First-principles data

HISS predicts that V_O defect in the interface region of SiO₂ on GaN(11̄00) (within a-SiO₂, 1.4 Å beyond interface 2, first shell of 2 Si) (remark: one site in one model; a metastable level in HSE06; the same calculation in HSE06 missed its lab check) has a Fermi level position above the GaN VBM where the stable charge state changes between +2 and +1 of 2.26 eV and a Fermi level position above the GaN VBM where the stable charge state changes between +1 and 0 of 1.64 eV.